Computed values

the reaction of Si(NH2)4 with H2O2 in water to give NH3 and Si(NH2)3(OOH) (undissociated species, c = 1 mol/L, pure H2O as implicit solvent only) was studied in r²SCAN-D4/SMD//B3LYP-D4 (remark: checked against only a few measurements), where its ΔG_rxn at 25 °C equals -42.7 kJ mol⁻¹.
A surface Cl atom (bonded to Al of the adsorbate; 3.0 Å above the adsorbate-free surface's top heavy atom) beside reacted AlMe3 (split into C2H6AlCl (with Cl from the slab, with no bond to the surface) and CH3 (on Si)) on chlorine-terminated silicon (111) with one chlorine atom on each outermost silicon atom (adsorbate coverage of 0.87 per nm²) was studied in r²SCAN ΔSCF on r²SCAN+rVV10 geometries (remark: its lab check passed, but had no case like this; other products may be lower), where its Cl 2p3/2 binding energy (referenced to the vacuum level of the adsorbate-free surface, calibrated to one measured line) equals 204.22 eV.
Within r2SCAN meta-GGA, Hf0.5Zr0.5O2 in the polar orthorhombic Pca2_1 phase ((001) thin film under 0% epitaxial strain, equal biaxial, one Hf16Zr16O64 SQS supercell, single-domain, Cartesian 1 along the longest lattice vector of the polar cell, 3 along +P with fluorite as the zero of polarization) (remark: not checked against measurements) is found to have an effective thin-film piezoelectric coefficient d33,f (substrate-clamped, along the surface normal) of -3.49 pm/V.
Within PBE0-D3(BJ)/SMD//B3LYP-D4, Si-Si bond scission by HF2⁻(aq) across the SiH-Si dimer of the H-passivated Si9 cage cut from Si(100) to model silicon (3 additional explicit water molecules, 1 M etchant, associative mechanism) (remark: this method missed its lab check) is found to have a Gibbs free energy of association of the separated reactants into the reactant complex at 25 °C of 29.7 kJ mol⁻¹, a G_rel of the 1st TS (forming Si–F bond, 25 °C, zero at separated reactants) of 78.3 kJ mol⁻¹, a G(first intermediate, adduct) − G(separated reactants) at 25 °C of 66.7 kJ mol⁻¹, a G(INT2) − G(separated reactants) at 25 °C (bond broken, new group on the center) of 78.1 kJ mol⁻¹, a G(TS3, H transfer) − G(isolated reactants) at 25 °C of 83.6 kJ mol⁻¹ and a ΔG of the product complex vs. separated reactants (25 °C) of -23.3 kJ mol⁻¹.
Within r2SCAN meta-GGA, Al on Zn's site next to N on O's site in wurtzite ZnO [P63mc] (charge 0, Cs symmetry, local vibrational mode: the 7th highest of 9, in a phonon gap) (remark: its lab check passed, but had no case like this) is found to have a change in harmonic vibrational frequency on ¹⁵N labelling of the ¹⁴N atom of the defect of -1.1 cm^-1.
electron-impact dissociative attachment of TiCl2(NH2) gas forming TiCl(NH2) and Cl⁻ was studied in ωB97M-V//ωB97X-D3(BJ) (remark: not checked against measurements), where its Eth (thermochemical, 0 K) equals 1.19 eV.
the surface step N(CH3)3* + O* → CH3N(CH2)CH3* + OH* on the (110) face of molybdenum was studied in rev-vdW-DF2, where its C-H bond length in the transition state (breaking bond) equals 1.50 angstrom, its r(H···O) of the newly forming bond in the transition structure equals 1.16 angstrom, its TS imaginary mode frequency with a frozen slab (absolute value) equals 1015 cm^-1, its transition-state net Bader charge of the adsorbate equals -1.08 e and its zero-point energy contribution to the forward activation barrier equals -0.15 eV.
Within HSE06 on r²SCAN geometries, an In atom (bonded to 6 O; 2.69 Å from the defect) at interstitial H (charge +1; as a hydroxyl; nearest metals Zn at 2.4 Å, Zn at 2.4 Å, In at 2.7 Å, In at 3.4 Å and Ga at 3.5 Å) in amorphous In-Ga-Zn oxide (In:Ga:Zn = 2:2:1) (remark: such values missed their lab check, which had only other elements; a learned potential made the glass; the sign means little, as η is near 1) is found to have a ¹¹⁵In nuclear quadrupole coupling constant (C_Q) of -139 MHz.
O interstitial in amorphous In-Ga-Zn-O (In:Ga:Zn = 4:1:1) (site-averaged, EF at the CBM, relative to ½O2) was studied in DD-PBE0 (remark: a learned potential made the glass; not checked against measurements, and a related check on crystals missed), where its defect formation energy, q = 0 equals 0.75 eV and its defect formation energy, q = -2 equals -1.30 eV.
the gas-phase dissociative ionization e⁻ + CuF(dmap) → CuF + dmap⁺ (rearranged) + 2 e⁻ (dmap: 1-dimethylamino-2-propoxo) was studied in ωB97M-V//ωB97X-D3(BJ) (remark: not checked against measurements), where its Eth (thermochemical, 0 K) equals 8.16 eV.
Within r2SCAN meta-GGA, an O atom (bonded to 1 In and 3 Zn; 2.64 Å from the defect) at an O vacancy holding two H (charge +2; as one H on metal and a hydroxyl; the missing O was bonded to 2 Ga and 1 Zn; nearest metals Ga at 2.0 Å, Zn at 2.1 Å, Ga at 2.5 Å, Ga at 3.1 Å and In at 3.4 Å) in amorphous InGaZnO4 (remark: not checked against measurements; a learned potential made the glass; without the cell's charged background, about 0.2 eV higher per unit of positive charge; with the core hole its sign may differ) is found to have an O 1s XPS binding energy shift (initial-state approximation) referenced to the mean of all O sites in the defect-free film of 0.42 eV and a ΔEB(O 1s, initial state) with respect to the same site in the defect-free cell of 0.09 eV.
H interstitial in amorphous In-Ga-Zn-O (In:Ga:Zn = 2:3:1) (H attached to Zn (1.60 Å) and a second Zn (1.77 Å), 2.74 Å from the closest O, charge state q = -1) was studied in r2SCAN meta-GGA (remark: a learned potential made the glass; this method's wavenumbers just missed their lab check), where its highest harmonic vibrational frequency of H equals 1618 cm^-1 and its Bader atomic charge of H equals -0.42 e.